* Bi2MgVO6 in P21/c: r2SCAN+U mean local plus induced spin moment per V atom 1 Bohr magnetons
* orthorhombic Tl2CuCl2F2 in No. 64: r2SCAN+U+rVV10 mean local plus induced spin moment per Cu atom 1 Bohr magnetons
* orthorhombic K2CoSe2 in No. 72: r²SCAN mean local plus induced spin moment per Co atom 2.79 Bohr magnetons
* cubic Ca6RuO8 in No. 225: r²SCAN mean local plus induced spin moment per Ru atom 1.98 Bohr magnetons
* wurtzite cobalt(II) oxide: r²SCAN mean local plus induced spin moment per Co atom 2.83 Bohr magnetons
* pyrochlore dysprosium ruthenate: r²SCAN mean local plus induced spin moment per Ru atom 1.86 Bohr magnetons
* cubic Ni8IrS8 in No. 225: r²SCAN mean local plus induced spin moment per Ni atom 0.43 Bohr magnetons
* orthorhombic europium(II) hydride (EuH2) in No. 62: r2SCAN+U mean local plus induced spin moment per Eu atom 6.99 Bohr magnetons
* orthorhombic Sr3V2H2O5 in No. 71: r²SCAN mean local plus induced spin moment per V atom 2 Bohr magnetons
* CaCoHf2N4 in Cmcm: r²SCAN mean local plus induced spin moment per Co atom 2.53 Bohr magnetons
* cubic Rb2NaAgF6 in No. 225: r²SCAN mean local plus induced spin moment per Ag atom 2 Bohr magnetons
* Li3NiIn2O6 in C2/m: r2SCAN+U mean local plus induced spin moment per Ni atom 1 Bohr magnetons
* tetragonal MgMnFeO4 in No. 91: r²SCAN mean local plus induced spin moment per Mn atom 3.7 Bohr magnetons, mean local plus induced spin moment per Fe atom 4.7 Bohr magnetons
* rhombohedral SrRh(BO3)2 in No. 148: r²SCAN mean local plus induced spin moment per Rh atom 1 Bohr magnetons
* tetragonal CdMoSbO6 in No. 102: r2SCAN+U mean local plus induced spin moment per Mo atom 1 Bohr magnetons
* MnHC2O3 in P21/c: r²SCAN mean local plus induced spin moment per Mn atom 5 Bohr magnetons